At the PET-MAD-S 1.6+D3(BJ) (machine-learned potential) level, monoclinic ordered Ga0.5Al0.5As0.25Sb0.75 in #6 shows a formation energy of -0.27 eV/atom.

At the DFT-PBEsol level, tetragonal ordered GaP0.4As0.4Sb0.2 in #119 shows a formation energy of -0.27 eV/atom.

At the DFT-r2SCAN level, rhombohedral GeSb2SeTe3 in #160 (remark: doubtful: it includes the strain energy of another functional's geometry) shows a formation energy of -0.13 eV/atom.

According to r²SCAN+D3(BJ), trigonal ordered In0.75Ga0.25Se in #156 has a formation energy of -0.65 eV/atom.

According to DFT-r2SCAN, orthorhombic ordered Ta0.5Nb0.5N in #44 (remark: doubtful: it includes the strain energy of another functional's geometry) has a formation energy of -1.24 eV/atom.

At the SevenNet-0 (machine-learned potential) level, orthorhombic scandium tantalate in #36 shows a formation energy of -3.12 eV/atom.

At the rVV10 level, orthorhombic Ni2Pt3PdCo2 in #38 (remark: doubtful: it includes the strain energy of another functional's geometry) shows a formation energy of 0.01 eV/atom.

According to DFT-PBE, hexagonal ZnK6Se4 in #186 has a formation energy of -1.09 eV/atom.

According to DFT-PBE, orthorhombic SnCuAg2 in #31 (remark: doubtful: it includes the strain energy of another functional's geometry) has a formation energy of 0.05 eV/atom.

At the DFT (LDA) level, monoclinic Cu6Ni in #12 (remark: doubtful: it includes the strain energy of another functional's geometry) shows a formation energy of 0.02 eV/atom.

At the SevenNet-l3i5 (machine-learned potential) level, IrRu3Rh6Ni2Al12 in Fmm2 shows a formation energy of -0.96 eV/atom.

According to DFT-PBE, Si3Ge5 in Cm (remark: doubtful: it includes the strain energy of another functional's geometry) has a formation energy of 0.09 eV/atom.